At the r2SCAN + Boltzmann transport with a constant mean free path level, Ru2Y5 (C2/c) (r2SCAN structure, axes b < c < a) (remark: this method missed its lab check; the bands' parts of the mean Hall coefficient nearly cancel, so unequal scattering could change even its sign) shows a direction-averaged ordinary low-field Hall coefficient RH at 295 K (negative for electrons) of -6.90 ×10⁻¹⁰ m³/C.
At the r2SCAN + SOC + Boltzmann transport with a constant relaxation time level, Ca4In2N (I41/amd) (r2SCAN structure) (remark: the same calculation in r2SCAN missed its lab check on Hall coefficients for a constant mean free path; so anisotropic that a polycrystal's value can lie far from the mean) shows an ordinary Hall coefficient R0 at 295 K in a weak field parallel to a (negative for electron-like carriers) of 12.1 ×10⁻¹⁰ m³/C, an ordinary part of the weak-field Hall coefficient at 295 K for H//c (RH < 0 if electron-like) of 3.31 ×10⁻¹⁰ m³/C and a direction-averaged ordinary low-field Hall coefficient RH at 295 K (negative for electrons) of 9.17 ×10⁻¹⁰ m³/C.
According to HSE06 + Boltzmann transport with a constant relaxation time, CdPt2Zn (P4/mmm) (r2SCAN structure) (remark: the same calculation in r2SCAN missed its lab check on Hall coefficients for a constant mean free path) has an ordinary Hall coefficient R0 at 295 K in a weak field parallel to a (negative for electron-like carriers) of -0.048 ×10⁻¹⁰ m³/C, an ordinary part of the weak-field Hall coefficient at 295 K for H//c (RH < 0 if electron-like) of 1.22 ×10⁻¹⁰ m³/C and a direction-averaged ordinary low-field Hall coefficient RH at 295 K (negative for electrons) of 0.376 ×10⁻¹⁰ m³/C.
According to LAK + Boltzmann transport with a constant relaxation time, Pd5CdSe (P4/mmm) (r2SCAN structure) (remark: the same calculation in r2SCAN missed its lab check on Hall coefficients for a constant mean free path; a component's sign depends on the scattering that is assumed) has an ordinary Hall coefficient R0 at 295 K in a weak field parallel to a (negative for electron-like carriers) of 4.23 ×10⁻¹⁰ m³/C, an ordinary part of the weak-field Hall coefficient at 295 K for H//c (RH < 0 if electron-like) of 1.47 ×10⁻¹⁰ m³/C and a direction-averaged ordinary low-field Hall coefficient RH at 295 K (negative for electrons) of 3.31 ×10⁻¹⁰ m³/C.